| Formula | Space group | Method | Result |
|---|---|---|---|
| Sr2Au3GaAl4 | P-4m2 | DFT-r2SCAN | Im ε_inter at ħω = 0.5 eV 68; Im ε_inter at ħω = 0.75 eV 34; Im ε_inter at ħω = 1 eV 33; Im ε_inter at ħω = 1.25 eV 22; Im ε_inter at ħω = 1.5 eV 20; Im ε_inter at ħω = 2 eV 14 |
| LaCuZn11 | C2/m | DFT-r2SCAN | Im ε_inter at ħω = 0.5 eV 90; Im ε_inter at ħω = 0.75 eV 62; Im ε_inter at ħω = 1 eV 42; Im ε_inter at ħω = 1.25 eV 33; Im ε_inter at ħω = 1.5 eV 35; Im ε_inter at ħω = 2 eV 34 |
| Sc3ZnO | Cmcm | DFT-r2SCAN | Im ε_inter at ħω = 3 eV 8.2; Im ε_inter at ħω = 5 eV 5.2 |
| BaMg6Zn6 | Immm | DFT-r2SCAN | Im ε_inter at ħω = 0.5 eV 117; Im ε_inter at ħω = 0.75 eV 89; Im ε_inter at ħω = 1 eV 61; Im ε_inter at ħω = 1.25 eV 55; Im ε_inter at ħω = 1.5 eV 46; Im ε_inter at ħω = 2 eV 22 |
| AuInZrTe3 | Cmcm | r2SCAN+rVV10 | Im ε_inter at ħω = 3 eV 15; Im ε_inter at ħω = 5 eV 8.6 |
| YScRu4 | F-43m | DFT-r2SCAN | Im ε_inter at ħω = 0.5 eV 78; Im ε_inter at ħω = 0.75 eV 68; Im ε_inter at ħω = 1 eV 54; Im ε_inter at ħω = 1.25 eV 52; Im ε_inter at ħω = 1.5 eV 55; Im ε_inter at ħω = 2 eV 47 |
| Y6Pd2Ga | Immm | DFT-r2SCAN | Im ε_inter at ħω = 3 eV 8.9; Im ε_inter at ħω = 5 eV 6.6 |
| V12GaAs3 | Pmmm | DFT-r2SCAN | Im ε_inter at ħω = 3 eV 22; Im ε_inter at ħω = 5 eV 9.5 |
| MnPdTe2 | R3m | r2SCAN+rVV10 | Im ε_inter at ħω = 0.5 eV 33; Im ε_inter at ħω = 0.75 eV 24; Im ε_inter at ħω = 1 eV 22; Im ε_inter at ħω = 1.25 eV 16; Im ε_inter at ħω = 1.5 eV 9.6; Im ε_inter at ħω = 2 eV 7.9 |
| Fe3Ge | Pmmn | DFT-r2SCAN | Im ε_inter at ħω = 0.5 eV 75; Im ε_inter at ħω = 0.75 eV 51; Im ε_inter at ħω = 1 eV 34; Im ε_inter at ħω = 1.25 eV 25; Im ε_inter at ħω = 1.5 eV 21; Im ε_inter at ħω = 2 eV 18 |
| Tl3AuO6 | P-1 | DFT-r2SCAN | Im ε_inter at ħω = 3 eV 5.9; Im ε_inter at ħω = 5 eV 5.4 |
| Zn3Cr4PaO12 | Im-3 | r2SCAN+U | Im ε_inter at ħω = 3 eV 0.97; Im ε_inter at ħω = 5 eV 5.6 |
| Na2Au2Si | C2/c | DFT-r2SCAN | Im ε_inter at ħω = 0.5 eV 49; Im ε_inter at ħω = 0.75 eV 35; Im ε_inter at ħω = 1 eV 23; Im ε_inter at ħω = 1.25 eV 16; Im ε_inter at ħω = 1.5 eV 13; Im ε_inter at ħω = 2 eV 11 |
| Sc3RuAl2 | P4/mmm | DFT-r2SCAN | Im ε_inter at ħω = 3 eV 18; Im ε_inter at ħω = 5 eV 7.9 |
| CoO2 | Pnnm | r2SCAN+U | Im ε_inter at ħω = 3 eV 6.5; Im ε_inter at ħω = 5 eV 8.8 |
| La4Pt3Cu | Pm | DFT-r2SCAN | Im ε_inter at ħω = 3 eV 12; Im ε_inter at ħω = 5 eV 8.2 |
| SrCaPd4 | F-43m | DFT-r2SCAN | Im ε_inter at ħω = 0.5 eV 29; Im ε_inter at ħω = 0.75 eV 31; Im ε_inter at ħω = 1 eV 34; Im ε_inter at ħω = 1.25 eV 34; Im ε_inter at ħω = 1.5 eV 29; Im ε_inter at ħω = 2 eV 20 |
| SrAu2Al | Pnma | DFT-r2SCAN | Im ε_inter at ħω = 0.5 eV 50; Im ε_inter at ħω = 0.75 eV 50; Im ε_inter at ħω = 1 eV 47; Im ε_inter at ħω = 1.25 eV 32; Im ε_inter at ħω = 1.5 eV 23; Im ε_inter at ħω = 2 eV 15 |
| Ni2In2Ga | Immm | DFT-r2SCAN | Im ε_inter at ħω = 3 eV 16; Im ε_inter at ħω = 5 eV 8.3 |
| YbGa4 | I4/mmm | DFT-r2SCAN | Im ε_inter at ħω = 0.5 eV 76; Im ε_inter at ħω = 0.75 eV 63; Im ε_inter at ħω = 1 eV 37; Im ε_inter at ħω = 1.25 eV 29; Im ε_inter at ħω = 1.5 eV 25; Im ε_inter at ħω = 2 eV 27 |
| LaNiAl4Ge2 | R-3m | DFT-r2SCAN | Im ε_inter at ħω = 0.5 eV 29; Im ε_inter at ħω = 0.75 eV 28; Im ε_inter at ħω = 1 eV 20; Im ε_inter at ħω = 1.25 eV 15; Im ε_inter at ħω = 1.5 eV 16; Im ε_inter at ħω = 2 eV 21 |
| Hf4C2BiP | P-6m2 | DFT-r2SCAN | Im ε_inter at ħω = 0.5 eV 41; Im ε_inter at ħω = 0.75 eV 34; Im ε_inter at ħω = 1 eV 44; Im ε_inter at ħω = 1.25 eV 39; Im ε_inter at ħω = 1.5 eV 30; Im ε_inter at ħω = 2 eV 16 |
| Ca7Tl2PbN2 | Cmmm | DFT-r2SCAN | Im ε_inter at ħω = 3 eV 6.1; Im ε_inter at ħω = 5 eV 5.1 |
| CaPtAuGe2 | P4/nmm | DFT-r2SCAN | Im ε_inter at ħω = 0.5 eV 46; Im ε_inter at ħω = 0.75 eV 42; Im ε_inter at ħω = 1 eV 24; Im ε_inter at ħω = 1.25 eV 19; Im ε_inter at ħω = 1.5 eV 17; Im ε_inter at ħω = 2 eV 14 |